First-principles data

Q: What does HSE06 on r²SCAN geometries give for an O atom (bonded to 3 In at 2.07 to 2.13 Å) in InGaZnO₄ quenched into the amorphous state at 270 K ps⁻¹ (defect-free, melt-quenched sample 1) (remark: such values missed their lab check; a learned potential made the glass)?
A: The quadrupole coupling C_Q of ¹⁷O is 5.01 MHz.

Q: What does LAK on r²SCAN geometries give for an O atom (bonded to 4 In and 1 Zn at 2.24 to 2.38 Å) in amorphous In-Ga-Zn-O (In:Ga:Zn = 3:1:1) (defect-free, melt-quenched sample 3) (remark: such values missed their lab check; a learned potential made the glass)?
A: The quadrupole coupling C_Q of ¹⁷O is -2.83 MHz.

Task: estimate the HSE06 on r²SCAN geometries result for an O atom (bonded to 1 In and 2 Ga; 3.49 Å from the defect) at an O vacancy (charge +2; the missing O was bonded to 1 In and 2 Ga; nearest metals Ga at 2.2 Å, In at 2.6 Å, Ga at 3.0 Å, Zn at 3.4 Å and In at 3.5 Å) in amorphous In-Ga-Zn oxide (In:Ga:Zn = 1:3:2) (remark: such values missed their lab check; a learned potential made the glass; includes a lasting rearrangement of the glass).
Answer: quadrupole coupling C_Q of ¹⁷O 5.82 MHz

Task: estimate the HSE06 on r²SCAN geometries result for an O atom (bonded to 1 In and 3 Zn; 3.52 Å from the defect) at an O vacancy holding two H (charge +2; as one H on metal and a hydroxyl; the missing O was bonded to 3 In and 1 Zn; nearest metals Zn at 1.8 Å, In at 2.1 Å, In at 2.4 Å, In at 2.4 Å and Ga at 3.8 Å) in amorphous In-Ga-Zn-O (In:Ga:Zn = 2:1:1) (remark: such values missed their lab check; a learned potential made the glass).
Answer: quadrupole coupling C_Q of ¹⁷O 3.94 MHz

Q: What does LAK on r²SCAN geometries give for an O atom (bonded to 4 In; 4.00 Å from the defect) at interstitial H (charge -1; as a hydroxyl; nearest metals Zn at 2.4 Å, In at 2.7 Å, In at 2.8 Å, Ga at 2.9 Å and In at 3.1 Å) in amorphous In-Ga-Zn oxide (In:Ga:Zn = 2:2:1) (remark: such values missed their lab check; a learned potential made the glass; metals trap two of the electrons, and in HSE06 such forms are almost never as stable as charge +1)?
A: The quadrupole coupling C_Q of ¹⁷O is 2.08 MHz.

Task: estimate the LAK on r²SCAN geometries result for an O atom (bonded to 1 In and 2 Ga; 3.15 Å from the defect) at an O vacancy holding one H (charge +1; as H on metal; the missing O was bonded to 1 In and 2 Ga; nearest metals Ga at 1.7 Å, In at 2.2 Å, Ga at 2.8 Å, In at 3.4 Å and Ga at 3.6 Å) in amorphous In-Ga-O with In:Ga = 1:1 (remark: such values missed their lab check; a learned potential made the glass; includes a lasting rearrangement of the glass).
Answer: quadrupole coupling C_Q of ¹⁷O 3.97 MHz

Task: estimate the HSE06 on r²SCAN geometries result for an O atom (of a hydroxyl; neighbours In at 2.13 Å (which has 5 O), In at 2.37 Å (5 O), In at 2.45 Å (6 O); H at 0.980 Å; 0.98 Å from the defect) at interstitial H (charge -1; as a hydroxyl; nearest metals In at 2.4 Å, Zn at 2.5 Å, In at 2.5 Å, In at 2.8 Å and In at 2.9 Å) in amorphous In-Ga-Zn-O (In:Ga:Zn = 4:1:1) (remark: such values missed their lab check; a learned potential made the glass; metals trap two of the electrons, and in HSE06 such forms are almost never as stable as charge +1; includes a lasting rearrangement of the glass).
Answer: quadrupole coupling C_Q of ¹⁷O -5.25 MHz and field-gradient asymmetry η 0.70

Task: estimate the r²SCAN result for an O atom (bonded to 3 Ga; 3.99 Å from the defect) at interstitial H (charge +1; as a hydroxyl; nearest metals Ga at 2.2 Å, Zn at 2.4 Å, Zn at 2.5 Å, Zn at 2.6 Å and Ga at 2.7 Å) in amorphous Ga-Zn-O with Ga:Zn = 1:1 (remark: such values missed their lab check; a learned potential made the glass).
Answer: quadrupole coupling C_Q of ¹⁷O 4.67 MHz and field-gradient asymmetry η 0.47